| crystal | symmetry | system | method | remark | result | observed |
|---|---|---|---|---|---|---|
| B4 zinc oxide | - | F–Cu defect pair (F_O–Cu_Zn), ground-state configuration in each charge state | DD-r2SCAN | not checked against measurements | lowest principal value of the elastic dipole (positive if it expands the crystal) (charge +1, Fermi level at the valence band top) 2.4 eV; middle principal value of the elastic dipole (positive if it expands the crystal) (charge +1, Fermi level at the valence band top) 5.9 eV; highest principal value of the elastic dipole (positive if it expands the crystal) (charge +1, Fermi level at the valence band top) 7.4 eV | - |
| gas-phase reaction Si(tBu)4 → SiH(tBu)3 + Me2C=CH2 | - | - | PBE0-D3(BJ) | - | magnitude of the transition state's imaginary frequency 946 cm-1; C-H distance in the transition state (breaking bond) 1.449 Å; Si-C distance in the transition state (breaking bond) 2.644 Å; Si-H distance in the transition state (forming bond) 1.597 Å | - |
| isolated V⁰–Br⁰ atom pair | - | lowest state found, referenced to the free atoms | scalar-relativistic CCSD(T) | not checked against measurements; less sure, as one determinant describes the pair poorly | interaction energy (1.6 Å apart) 6.391 eV; interaction energy (2 Å apart) -2.337 eV | - |
| interstitial H in amorphous Ga-Zn oxide (Ga:Zn = 5:1) | - | 174-atom sample no. 6 | HSE06 + transition-state theory with r2SCAN prefactors | a learned potential made the glass; the activation energy is too high, to judge by measurements | activation energy of the defect's diffusivity (charge +1, 100 to 400 °C) 1.87 eV; log10 of the diffusivity's Arrhenius prefactor in cm²/s (charge +1, 100 to 400 °C) -0.1 | - |
| Lu4NiGa12 | Im-3m | relaxed using the r2SCAN functional | HSE06 + Boltzmann transport with a constant relaxation time | the same calculation in r2SCAN missed its lab check on Hall coefficients for a constant mean free path; the mean Hall coefficient's sign depends on the scattering that is assumed | ordinary weak-field Hall coefficient at 295 K (negative if electron-like) -3.86 ×10⁻¹⁰ m³/C | - |
| amorphous oxide with a metal composition of In:Ga:Zn = 1:1:2 | - | Zn atom (bonded to 4 O; 3.19 Å from the defect) at interstitial H (charge -1; as H on metal; nearest metals Ga at 1.6 Å, Ga at 2.4 Å, In at 2.4 Å, Zn at 2.5 Å and Zn at 3.2 Å) | HSE06 on r2SCAN geometries | such values missed their lab check; a learned potential made the glass; usually not the lowest form at this charge | quadrupole coupling C_Q of ⁶⁷Zn 21.8 MHz | - |
| grain-boundary Zr in fcc Cu, S11 (113)[1-10] symmetric tilt boundary | - | solute coverage of one atom per 0.85 nm² | r2SCAN | only its sign was checked against measurements | Rice-Wang change in the work of separation per solute atom (negative if embrittling) (solute at its most stable site on either fracture surface) -0.10 eV; change in the work of separation per area (solute at its most stable site on either fracture surface) -0.02 J/m² | - |
| gas-phase ion-pair formation e⁻ + MgCl(NHtBu) → MgCl⁻ + NHtBu⁺ (rearranged) + e⁻ | - | - | PBE0-D3(BJ)//ωB97X-D3(BJ) | not checked against measurements | thermochemical threshold energy at 0 K 6.53 eV | - |
| initially bare TiN(100), after adsorbing 16.8 Br per nm² | - | 0.71 nm² cell | r2SCAN+rVV10 | a rebuilt layer, which a real surface needn't reach; the slab may be too thin | mean Bader charge before the modification (lifted surface Ti bonded to 4 Br of the added atoms) 1.84 e; mean Bader charge after the modification (lifted surface Ti bonded to 4 Br of the added atoms) 1.98 e; mean length of the intact back bonds to N before the modification (lifted surface Ti bonded to 4 Br of the added atoms) 2.117 Å; mean length of the intact back bonds to N after the modification (lifted surface Ti bonded to 4 Br of the added atoms) 1.888 Å | - |
| Ag_3 cluster on the clean GaN(10-10) surface | - | without surface reaction | r2SCAN+rVV10 | this method missed its lab check | energy of the heaped or upright form less the flat-lying form 0.83 eV | - |
| (0001) surface of β-Si3N4 covered by 6.0 NH2 and 6.0 NH per nm² | - | reaction N-H* + Si2Cl6 → N-Si(SiCl3)Cl2* + HCl (first ligand exchange; SiCl3 = trichlorosilyl), surface supercell of 1.50 nm² | ωB97M-V//r2SCAN+rVV10 with a CCSD(T) cluster correction | not checked against measurements | adsorption energy before reaction (negative if bound) -0.75 eV | - |
| Ru (ruthenium) | P63/mmc | vacancy-assisted Ag migration, substitutional on the Ru site, paired with V_Ru | optB86b-vdW on r2SCAN geometries | not checked against measurements | migration barrier (within the (001) plane) 2.28 eV; upper bound on the migration barrier (in all three dimensions) 2.30 eV; top of the highest hop in which the guest moves (above the lowest guest-vacancy pair) 1.40 eV; solute-vacancy binding energy (positive if they attract) 0.41 eV | - |
| an isolated pair of neutral Sc and La atoms | - | lowest electronic state found, spin-unrestricted | scalar-relativistic LDA | unlike r2SCAN's | net number of unpaired spins (0.6 Å apart) 0.00; net number of unpaired spins (1.8 Å apart) 0.00; net number of unpaired spins (2.4 Å apart) 0.00 | - |
| gaseous PHEt | - | name: ethylhydridophosphorus | ωB97M-V//ωB97X-D3(BJ) | - | change in the cation's energy on relaxing from the neutral's geometry (the cation is rearranged) -0.77 eV; change in the anion's energy on relaxing from the neutral's geometry -0.09 eV | - |
| InP (indium phosphide) | F-43m | ordered alloy formed by replacing 1 out of every 8 In atoms with Ga, cell formula In7GaP8, SG F-43m, charge 0, shear plane (111), shear direction [11-2], other σij = 0 | RPBE | - | true shear stress (at 1.4% shear strain) 0.35 GPa; true shear stress (at 3.5% shear strain) 0.86 GPa; true shear stress (at 7% shear strain) 1.62 GPa; true shear stress (at 10.5% shear strain) 2.28 GPa; true shear stress (at 14% shear strain) 2.83 GPa; true shear stress (at 17.5% shear strain) 3.30 GPa | - |
| a parallel bilayer of PtS2 on H-MoTe2 in AbA AbC stacking | - | sites lettered from the bottom, anions in capitals, strained to a common lattice | rev-vdW-DF2 | not checked against measurements | electrostatic potential step (vacuum above minus below) -168.1 mV | - |
| SiC (silicon carbide) | F-43m | Shockley partial of 90° character, Burgers vector 1/6⟨112⟩, line along ⟨110⟩, glide plane (111), core structure: glide set, with the double-period reconstruction, dipole array with cores 15 Å apart | HSE06 on r2SCAN geometries | this method missed its lab check | highest filled level above the bulk valence band (over both cores, with a bulk gap of 2.23 eV) 0.55 eV; lowest empty level above the bulk valence band (over both cores, with a bulk gap of 2.23 eV) 2.29 eV | - |
| carbon-doped oxide (SiCOH) with one CH3 for every three Si (amorphous Si30C10O55H30 model) | - | reaction Si-O + H2O → Si-OH + H-O of one molecule with one Si-O bond, for one representative 1.62 Å Si–O bond, attacked Si coordinated by 4 O, leaving O by 2 Si, Si–O–Si angle 132° | rev-vdW-DF2 on r2SCAN+rVV10 geometries | not checked against measurements; the glass is a bond-switching model | energy of the molecule beside the bond before it reacts (relative to the free gas and the empty glass) -0.42 eV | - |
| wurtzite-phase AlN(0001) layer between two chromium (110) contacts held at the same potential | - | tFE = 8 cation layers, Cr (bcc) strained to the FE, abrupt interfaces, single domain | r2SCAN+rVV10 | not checked against measurements | out-of-plane zero-field polarization of the structure in the film's middle (counted from the layered hexagonal structure) 137.2 μC/cm²; electric displacement field in the film's middle 139.2 μC/cm²; out-of-plane strain in the film's middle (relative to the bulk at the same in-plane lattice) 0.2 %; mean out-of-plane polar cation-anion offset in the bulk 0.59 Å | - |
| AlH2(acac) adsorbed on Al/Sc-terminated Al3Sc(111) | - | acac: acetylacetonate | detailed balance with unit sticking on optB88-vdW//rev-vdW-DF2 | the same calculation in rev-vdW-DF2 missed its lab check on binding energies | log10 of the desorption rate constant in s⁻¹ (200 °C) 0.1; log10 of the desorption rate constant in s⁻¹ (300 °C) 3.4; log10 of the desorption rate constant in s⁻¹ (400 °C) 5.8 | - |
| adsorbed CH3CCH on the Ni-terminated (100) surface of δ-Ni2Si (axis convention b < a < c) | - | - | rev-vdW-DF2 | this method missed its lab check | adsorption energy (negative if bound) -1.98 eV; formation energy (against CH4(g) and H2(g)) 2.85 eV | - |
| α-cristobalite SiO2(101) surface with 4.9 single silanols/nm² | - | etch step (*CH2)(*O)2SiF + H2O(g) → (*CH2)(*O)SiF(OH) + *OH (H2O breaking the Si-O back bond; CH2 in place of one of the site's O neighbours), in-plane cell area of 1.63 nm² | rev-vdW-DF2//r2SCAN+rVV10 | not checked against measurements | adsorption energy before reaction (negative if bound) -0.61 eV; reaction energy (from the separated reactants to the product) -0.03 eV; reaction energy (from the separated reactants to the product, at the best site found) -0.11 eV | - |
| periclase (magnesium oxide) | - | F–B defect pair (F_O–B_Mg), ground-state configuration in each charge state | HSE06 | not checked against measurements | relaxation volume (charge +1, Fermi level at the valence band top) 3.1 Å³; relaxation volume (charge +1, Fermi level at the conduction band bottom) 13.4 Å³ | - |
| dissociation of adsorbed MoCl5 into adsorbed MoCl4 and Cl on H-covered, Si-terminated tetragonal MoSi2(112) (7.3 H nm⁻²) | - | A = 1.24 nm² | optB88-vdW//rev-vdW-DF2 | the same calculation in rev-vdW-DF2 missed its lab check on clean surfaces' barriers; the surface itself rearranges; the layer rearranges into a higher form than its reference, and a lower one may exist | energy of the transition state relative to the gas-phase reactant -1.85 eV | - |
| scission of surface-bound CCHCHCC into surface-bound CHCC and CHC on the Al/Ni termination of NiAl(110) | - | - | optB88-vdW//rev-vdW-DF2 | the same calculation in rev-vdW-DF2 missed its lab check | activation barrier from the adsorbed reactant 1.64 eV | - |
| gas-phase electron-impact dissociative ionization CF2CFCF2 + e⁻ → F⁺ + CF2CFCF + 2e⁻ | - | parent molecule: pentafluoroallyl radical | CCSD(T)//ωB97X-D3(BJ) | not checked against measurements | thermochemical threshold energy at 0 K 21.60 eV | - |
| wurtzite AlN with Ga on 50% of the cation sites | - | stress-free, one quasi-random Al24Ga24N48 cell, uniform polarization reversal through the layered hexagonal structure | LDA | - | spontaneous polarization (half the charge switched along c) 137.4 μC/cm² | - |
| an isolated pair of neutral Rh and Ag atoms | - | lowest electronic state found, head-on collision, by centre-of-mass energy | scalar-relativistic MP2 | not checked against measurements | distance of closest approach (at 1 eV) 1.974 Å; distance of closest approach (at 3 eV) 1.871 Å; distance of closest approach (at 10 eV) 1.664 Å; distance of closest approach (at 30 eV) 1.436 Å; distance of closest approach (at 100 eV) 1.173 Å; distance of closest approach (at 300 eV) 0.928 Å | - |
| AlB2-type TaB2 | P6/mmm | - | RPBE | - | lattice constant a 3.115 Å; lattice constant c 3.339 Å | a = 3.098, c = 3.227 Å (AlB2 type) |
| Co (cobalt) | Fm-3m | interstitial O-O pair, ferromagnetically aligned pair at a distance of 4.30 Å, each O in its own cage of 6 cobalt atoms, cages sharing no host atoms, 108-site periodic cell | r2SCAN | - | magnetic moment of O 0.18 μB | - |
| gaseous [Ba(OEt)2]2 | - | - | PBE0-D3(BJ) | - | dipole moment 8.00 D; HOMO energy -5.54 eV; calculated HOMO-LUMO gap 4.55 eV; zero-point energy 721.8 kJ/mol; standard entropy at 298 K 698 J/(mol K); harmonic wavenumber of the strongest infrared band 1189 cm-1 | - |
| isolated Pd⁰–Bi⁰ atom pair | - | lowest-energy electronic solution found, classical scattering integral over the repulsive part of the pair potential, energy as ECM | scalar-relativistic r2SCAN | not checked against measurements | momentum-transfer cross section (at 100 eV) 5.76 Å²; momentum-transfer cross section (at 300 eV) 3.83 Å²; momentum-transfer cross section (at 1000 eV) 2.20 Å²; momentum-transfer cross section (at 3000 eV) 1.24 Å² | - |